Computed values

amorphous In-Ga-Zn oxide (In:Ga:Zn = 4:2:3), O atom (bonded to 2 Ga and 1 Zn; 3.20 Å from the defect) at interstitial H (charge +1; as a hydroxyl; nearest metals Zn at 2.4 Å, In at 2.5 Å, Zn at 2.6 Å, In at 2.7 Å and Ga at 3.0 Å) by HSE06 on r2SCAN geometries (remark: such values missed their lab check; a learned potential made the glass) -> oxygen-17 quadrupolar coupling C_Q 6.05 MHz